PBEsol+DMFT predicts that the (100) surface of CoCrAs2 (Pmn21) (6.9 Å film) has a calculated band gap of 0.00 eV.

DFT-PBEsol predicts that Cu2GeSe2Te (Imm2) has a N(E) within ~0.2 eV of EF of 0.087 states/eV per atom.

hybrid DFT (HSE06) gives the (100) surface plane of Pt4Pd3Sb (I4/mmm) (6.0 Å thick) a calculated band gap of 0.00 eV.

DFT (LDA) gives a neutral Cu vacancy (site 3 of 5) in AgCu9 (Cmmm) (50-atom cell) a N(E) within ~0.4 eV of EF of 0.280 states/eV per atom.

r2SCAN+D3(BJ)-ATM predicts that Hf at the Ta position (Hf_Ta) (site 2 of 2) in SrTa4O11 (P6322) (site fraction 1/8) has a M_tot per cell of 1 μB and a largest local magnetic moment (spin contribution) of 0.410 μB.

PET-MAD-S 1.6 (machine-learned potential) gives ordered Na0.25Li0.75N3 (C2/m) a Voigt–Reuss–Hill shear modulus of 17.19 GPa, a polycrystalline Young's modulus (Hill) of 44.15 GPa, a Γ-point frequency of the computational cell's topmost phonon branch of 2211 cm⁻¹, a mixing enthalpy with respect to C2/m LiN3 and C2/m NaN3 of 12.07 meV/atom, a ν_VRH of 0.284 and a longitudinal acoustic velocity (polycrystalline average) of 5.478 km/s.

hybrid DFT (HSE06) predicts that ordered CuMg0.5Zn0.5P2O7 (C2) has a mean Zn–neighbor distance (4 nearest neighbors) of 2.033 Å and a mean Mg–neighbor distance (4 nearest neighbors) of 1.997 Å.

DFT (r2SCAN) gives the (10-11) surface plane of TiRh3 (P63/mmc) (9.5 Å thick) a vacuum work function of 4.42 eV.

TM gives Ge at the Bi position (Ge_Bi) in Rb2LaBiSe4 (P2/m) (site fraction 1/4) a M_tot per cell of 0.997 μB and a largest local magnetic moment (spin contribution) of 0.157 μB.

DFT-PBEsol predicts that Sb substituting for S in chalcopyrite CuAlS2 (I-42d) (1 in 16) (remark: doubtful) has a substitution energy E_sub of 2.99 eV.

DFT (r2SCAN) predicts that a neutral Sr vacancy in SrCu2Se2 (P-3m1) (45-atom cell, from the pure elements) has a formation enthalpy of 4.06 eV.

hybrid DFT (HSE06) gives Ca at the Mg position (Ca_Mg) (12-fold site) in SrMg6Zn4 (P-6m2) (site fraction 1/18) a substitution energy E_sub of 0.16 eV.